r2SCAN gives the (001) surface of Ti4GaN2 (space group Cmcm) a surface energy per unit area of 2.21 J/m². r2SCAN gives the (112) surface of Be15InSn16P32 (space group P-4) a surface energy per unit area of 0.94 J/m². r2SCAN gives the (11$\bar{2}$0) face of Gd$_3$WO$_6$(BO$_3$) (space group P6$_3$) a surface energy per unit area of 1.08 J/m². r2SCAN gives Th$_3$Ga$_2$(110) surface (space group P4/mbm) a surface energy per unit area of 1.37 J/m². r2SCAN predicts that the (10-11) surface of Ag8Ga7MoO16 (space group R-3m) has a surface energy per unit area of 1.15 J/m². r2SCAN gives Os$_3$PtAl$_4$(104) surface (space group P4/mmm) a surface energy per unit area of 2.36 J/m². r²SCAN+rVV10 predicts that the (33-1) surface of Zn3SeS2 (space group Cc) has a surface energy per unit area of 0.64 J/m². r²SCAN+rVV10 predicts that CsI$_2$(114) surface (space group I4/mmm) has a surface energy per unit area of 0.17 J/m². r2SCAN predicts that La$_3$Ni$_3$Ga(021) surface (space group Cmcm) (non-spin-polarized) has a surface energy per unit area of 0.88 J/m². r2SCAN gives CePtSi(112) surface (space group I4$_1$md) a surface energy per unit area of 1.18 J/m². r2SCAN gives Dy$_2$Ni$_2$Cu(001) surface (space group Immm) (non-spin-polarized) a surface energy per unit area of 1.33 J/m². r²SCAN+rVV10 gives the (001) surface of Cu2CdGeTe2S2 (space group Fmm2) (remark: may be polar) a surface energy per unit area of 0.66 J/m². r2SCAN gives Sc$_6$Cu$_2$O(10$\bar{4}$) surface (space group P2$_1$/c) a surface energy per unit area of 1.57 J/m². r²SCAN+rVV10 gives ZrZnAl$_2$(100) surface (space group P4/mmm) a surface energy per unit area of 2.00 J/m². r2SCAN predicts that KSrBiWO$_6$(112) surface (space group P4$_2$/nnm) (remark: perhaps lowered by a distortion) has a surface energy per unit area of 0.89 J/m². r2SCAN predicts that Zr$_{15}$SnO$_{32}$($\bar{3}$11) surface (space group P1) has a surface energy per unit area of 1.36 J/m². PBEsol predicts that the (110) surface of Ti8Si (space group C2/m) has a surface energy per unit area of 2.06 J/m². r2SCAN predicts that C15 ZrMo$_2$(100) surface (space group Fd$\bar{3}$m) has a surface energy per unit area of 2.81 J/m². r²SCAN+rVV10 gives cubic perovskite BaNbO$_3$(211) surface a surface energy per unit area of 1.75 J/m². r2SCAN gives the (221) surface of LiIrAl2 (space group Fm-3m) a surface energy per unit area of 1.46 J/m². r2SCAN gives the (102) surface of NdCoAsH (space group P4/nmm) a surface energy per unit area of 1.08 J/m². r2SCAN predicts that rhombohedral B$_{13}$C$_2$(02$\bar{2}$1) surface has a surface energy per unit area of 2.95 J/m². r2SCAN predicts that the (01-13) surface of Li3YPt2 (space group P-3m1) has a surface energy per unit area of 0.87 J/m². r2SCAN predicts that the (31-2) surface of Sc5GeTe4 (space group C2/m) has a surface energy per unit area of 0.48 J/m².